Simulation summary

solid Ga2(C2H7N2)2(Me)4 (C2H7N2 has SMILES CN(C)[NH-]), crystalline molecular solid, P-1 symmetry, primitive-cell Z = 1
functional: r2SCAN-D4//rev-vdW-DF2
remark: the same calculation in rev-vdW-DF2 missed its lab check on differences between like compounds; melting and decomposition are ignored; this method overstates metal-organics' vapor pressures, on average over tenfold
decadic logarithm of the saturation pressure p_sat in Pa at 25 °C: 0.5
decadic logarithm of the saturation pressure p_sat in Pa at 75 °C: 2.9
decadic logarithm of the saturation pressure p_sat in Pa at 125 °C: 4.6
sublimation temperature at 1 Torr vapor pressure: 331 K

gas-phase dissociative electron attachment e⁻ + Br2 → Br⁻ + Br, parent molecule: bromine
functional: ωB97M-V//ωB97X-D3(BJ)
remark: not checked against measurements
thermodynamic threshold (T = 0 K): -1.44 eV

bare Pt(111), one impact of a neutral 14.3 eV Xe atom, incident at 45° from the normal, on a line that passes 1.40 Å from Pt at the top and 1.12 Å from Pt at the top, slab at 0 K, at the moment of the greatest force on the projectile
functional: r²SCAN
remark: not checked against measurements; one trajectory, not a mean
potential energy with respect to the substrate at rest and the projectile at infinite separation: 5.40 eV

near-interfacial V_O defect with one H atom added, a-SiO2 on a-InGaZnO4, within non-crystalline InGaZnO4, 1.3 Å from interface no. 1
functional: r²SCAN
remark: one site in one model; one charge is only metastable; the passivant doesn't stay bonded at the defect; includes a wider rearrangement of the stack; the same calculation in HSE06 missed its lab check
ε(+3/+2) − E_VBM, a-InGaZnO4: 2.83 eV

scandium monosilicide (010) [Cmcm, no. 63], outer planes as cut: Si/Si/Sc/Sc at depths of 0.0/1.6/2.2/4.4 Å, axes: 4.0 × 9.9 × 3.7 Å
functional: optB88-vdW//rev-vdW-DF2
remark: not checked against measurements
surface energy (at mid-range chemical potentials): 2.4 J m⁻²

SiHCl2(ads) → SiCl2(ads) + H(ads) on C54-TiSi2(131) (Si/Ti termination, a < b < c)
functional: rev-vdW-DF2
remark: the barrier may be too low, as DFT didn't follow the whole path
TS Si···H distance (bond cleavage): 2.21 Å
ν‡ (magnitude of the imaginary frequency, fixed slab): 626 cm⁻¹
Bader charge on the adsorbate in the transition state (net): -0.92 e
zero-point vibrational energy correction to the forward reaction barrier: -0.08 eV

reaction of adsorbed RuF5 with adsorbed AlH2 to form adsorbed RuF4 and AlH2F on Ru(0001)
functional: rev-vdW-DF2
remark: this method missed its lab check; further bonds break past the saddle
activation energy relative to the separately adsorbed reactants: 0.04 eV

gas-phase dissociative electron attachment e⁻ + SnH3(vinyl) → SnH2(vinyl)⁻ + H
functional: r2SCAN-D4//ωB97X-D3(BJ)
remark: not checked against measurements
thermodynamic threshold (T = 0 K): 1.24 eV

gallium zinc oxide (amorphous, 5 Ga per 1 Zn), O atom (neighbours Ga at 1.86 Å (which has 4 O), Ga at 1.87 Å (5 O), Ga at 1.87 Å (5 O)), quenched sample no. 1, free of defects
functional: r²SCAN
remark: not checked against measurements; a learned potential made the glass
initial-state O 1s core-level shift (CLS) from the mean O binding energy in the defect-free film: 0.48 eV

the reaction AlCl2* + CuI* → AlCl2I* + Cu* on Al-terminated θ-CuAl2(001)
functional: rev-vdW-DF2
remark: this method missed its lab check; the saddle is only one stage's, and another may be higher; DFT didn't follow the whole path
activation energy relative to the separately adsorbed reactants: 0.56 eV

alpha-quartz SiO2 [P3221], interstitial Li, net spin 0 μB at charge +1 and 1 μB at charge 0
functional: r²SCAN
remark: one charge is never the lowest (negative U); such values missed their lab check
structural relaxation energy of the q = +1 state from the atomic positions of the q = 0 state: 2.97 eV
Huang–Rhys factor for lattice relaxation after the charge-state change 0 → +1, evaluated in charge state +1: 79
effective vibrational quantum ħΩ at charge +1 along the generalized coordinate Q between charge states +1 and 0: 35 meV
effective vibrational quantum ħΩ at charge 0 along the generalized coordinate Q between charge states +1 and 0: 36 meV
emission FWHM at 0 K for hole capture in charge state 0: 0.82 eV

amorphous HfO2 with 6.7 OH per nm², reaction HfCp2Me2 → Hf(C5H5)2Me* + Me* (HfCp2Me2 = bis(cyclopentadienyl)dimethylhafnium), 1.19 nm² cell, gas at 10 Pa
functional: transition-state theory on optB88-vdW//r2SCAN+rVV10
remark: r2SCAN+rVV10 missed its lab check on sticking probabilities; a lower path may exist; one patch of a glass that a learned potential made; with estimated vibrations
base-10 logarithm of the unimolecular rate constant from the adsorbed state in s⁻¹ at 250 °C: -2.3

the reaction Rh(CH3)(CO)2* + H* → Rh(CO)2* + CH4* on Rh(211)
functional: r2SCAN+rVV10//rev-vdW-DF2
remark: this method puts whole depositions too far uphill; the slab's lower magnetic state isn't used
reaction energy relative to isolated adsorbed species, without coadsorbate interactions: 0.07 eV

amorphous Si3N4 with 4.3 NH2 and 4.3 NH per 100 Å² of surface, reaction Mo(C6H6)2 → Mo(C6H6)* + C6H6, surface cell area 1.16 nm²
functional: HSE06-D3(BJ)//r2SCAN+rVV10
remark: not checked against measurements; a structure isn't fully relaxed; its edge-sharing tetrahedra may be unusually reactive; one patch of a glass that a learned potential made; the slab has a lower form
energy change of reaction from isolated reactants to adsorbed products: 0.18 eV
ΔE, separated reactants → separated products: 0.77 eV

elementary step TiBr4* + AlH2* → AlH2Br* + TiBr3* on the Al-terminated (110) surface of γ-TiAl
functional: rev-vdW-DF2
TS Ti···Br distance (bond cleavage): 3.37 Å
length of the forming Br-Al bond in the transition state: 2.51 Å
ν‡ (magnitude of the imaginary frequency, fixed slab): 55 cm⁻¹
Bader charge on the adsorbate in the transition state (net): -2.03 e
zero-point vibrational energy correction to the forward reaction barrier: -0.01 eV

gaseous TaMe5, name: pentamethyltantalum
functional: binary-encounter-Bethe (BEB) theory on Hartree-Fock orbitals with an ωB97M-V threshold
remark: not checked against measurements; Hartree-Fock's electronic state may differ from DFT's
Maxwellian electron-impact ionization rate coefficient at Te = 2 eV: 6.3e-16 m³/s
Maxwellian electron-impact ionization rate coefficient at Te = 3 eV: 4.7e-15 m³/s
Maxwellian electron-impact ionization rate coefficient at Te = 5 eV: 2.9e-14 m³/s
Maxwellian electron-impact ionization rate coefficient at Te = 10 eV: 1.5e-13 m³/s

the reaction Al(C2H5)3F* → Al(C2H5)3* + F* on Al/Ir-terminated IrAl(110)
functional: rev-vdW-DF2
remark: this method missed its lab check; a bond is so stretched that an adsorbate may be little more than its pieces
intrinsic activation energy of the surface step, from the adsorbed reactant: 1.44 eV

La/Al co-doped SrTiO3 perovskite (1 La replacing Sr and 1 Al replacing Ti per 4 f.u.), most stable candidate in the search, +2% biaxially strained (111) layer with P1 symmetry
functional: r2SCAN+rVV10
remark: not checked against measurements; for one orientation of the dopants
effective coordination number of La: 10.7
largest lanthanum shift from the ideal position: 0.11 Å
average Ti bond length: 1.962 Å
shortest Ti bond length: 1.893 Å
effective coordination number of Ti: 5.9
largest titanium shift from the ideal position: 0.07 Å

a rearranged form of amorphous InGaZnO4 with OH, after adsorbing 0.9 HCl per nm², 1.16 nm² cell
functional: r2SCAN+rVV10
remark: a rebuilt layer, which a real surface needn't reach; one patch of a glass that a learned potential made
average Bader charge, before surface modification, on surface O atoms that receive 1 added H: -1.24 e
mean Bader charge of surface O bonded to 1 added H, after modification: -1.25 e
mean O–Zn back-bond length before modification, for back bonds that stay intact, surface O bonded to 1 of the added H: 1.937 Å
mean d(O–Zn) of intact back bonds, post-modification, surface O with 1 added H: 2.052 Å

Rh(acac) adsorbed on Si-terminated MnP-type RhSi(011) (axes b < a < c), acac: acetylacetonate
functional: rev-vdW-DF2
q_Bader(ads): -1.62 e
adsorption-induced work function change at a coverage of one adsorbate per 1.58 nm²: -0.39 eV
upper end of the adsorbate's harmonic vibrational spectrum: 3058 cm⁻¹

gallium zinc oxide (amorphous, 2 Ga per 1 Zn), Ga atom (neighbours O at 1.81, 1.82, 1.85 and 1.91 Å; nearest metal Zn at 3.08 Å; 3.66 Å from the defect) at an O vacancy (charge +1; the missing O was bonded to 1 Ga and 2 Zn; nearest metals Zn at 1.5 Å, Ga at 2.0 Å, Zn at 2.8 Å, Ga at 3.0 Å and Zn at 3.1 Å)
functional: r²SCAN
remark: not checked against measurements; a learned potential made the glass; this method's Ga and In couplings were 30 to 70% too small in two measured radicals; the isotropic part lacks core polarization; this form is never the stable one in HSE06
⁶⁹Ga isotropic HFC constant: 46.9 MHz
principal ⁶⁹Ga hyperfine coupling constant of smallest magnitude: 44.5 MHz
intermediate-magnitude ⁶⁹Ga A-tensor principal component: 44.8 MHz
⁶⁹Ga hyperfine tensor eigenvalue of greatest magnitude: 51.4 MHz

3C-silicon carbide [F-43m, no. 216], Cu_Si defect, ground-state structure at each charge state q
functional: HSE
remark: the spin is unsure; not checked against measurements
relaxation volume for q = +1, EF at the VBM: 2.9 Å³
relaxation volume in charge state +1 with the Fermi level at the conduction band minimum: 2.5 Å³
linear strain dependence of the formation energy under in-plane biaxial tension on (001), defect charge +1, Fermi level pinned at the valence band edge: -57 meV/%
dE_f/dε for uniaxial stress ∥ [110] (ε > 0 in tension, q = +1, EF = E_VBM, min. over orientations): -53 meV/%
max. dE_f/dε over orientations (uniaxial stress ∥ [110], tensile ε > 0, q = +1, EF = E_VBM): -7 meV/%

2×1-reconstructed Ge(001), otherwise H-terminated, reaction Ge2H6(g) → GeH3* + GeH3* (dissociative adsorption; GeH3 goes to the Ge atom and GeH3 to the Si atom) at the two atoms of one dimer (bare Ge and bare Si), 2.56 nm² supercell
functional: HSE06-D3(BJ)//r2SCAN+rVV10 with a ωB97M-V cluster correction
remark: not checked against measurements
precursor-state adsorption energy before reaction (negative = bound): -0.72 eV

H-covered Si0.75Ge0.25(001)-2×1, reaction H* + H* → H2(g) (recombinative desorption) at neighbouring atoms of two dimers in one row (Si-H and Si-H), 2.41 nm² cell
functional: ωB97M-V//r2SCAN+rVV10
remark: not checked against measurements; one random arrangement of the alloy
reaction energy including product desorption: 2.73 eV
surface reaction energy excluding product desorption: 2.69 eV
E_des of the gaseous product: 0.05 eV